1. GaPd (space group Pm-3m, no. 221): HSE06 density of electronic states g(E) within roughly 0.4 eV on either side of the Fermi level 0.297 states/eV per atom, shear modulus (VRH average) 30.52 GPa, Hill-averaged Young's modulus 85.59 GPa, elastic stiffness coefficient c11 171.5 GPa, elastic stiffness coefficient c12 132.7 GPa, elastic stiffness coefficient c44 41.36 GPa
2. Ca2CdZnSe4 (space group Pmm2): PBEsol volume per atom 29.6 Å³ per atom
3. ClIO4PbSb2Sn (space group Amm2, no. 38), 1/1 superlattice: LDA hole eff. mass (directional harmonic avg.) 1.597 m0
4. CsI6KRu (space group F-43m, no. 216), 1/1 superlattice: SevenNet-l3i5 (machine-learned potential) volume per atom 43.1 Å³ per atom
5. ordered ZnSi0.5Ge0.5PSb (space group P1, no. 1), 2/2 superlattice: HSE06 E_f -0.15 eV per atom
6. D022 niobium trialuminide (space group I4/mmm, no. 139): PET-OMAD-S (machine-learned potential) E_f -0.42 eV per atom
7. Co4Fe2AlGa (space group P4/mmm), 1 + 1 superlattice: HISS density of electronic states g(E) within roughly 0.4 eV on either side of the Fermi level 0.392 states/eV per atom, spin polarisation near the Fermi level -41.03 %, maximum site-projected spin moment 3.247 μB
8. BaSrAu2Si2 (space group P-6m2), 1 + 1 superlattice: r2SCAN mass density 7.236 g/cm³, mean nearest-neighbour (NN) spacing 2.810 Å, a-axis length 4.309 Å, cell parameter along the c axis 9.632 Å, mean separation ⟨d⟩ between strontium and its 12 closest neighbors 3.389 Å, mean separation ⟨d⟩ between barium and its 12 closest neighbors 3.538 Å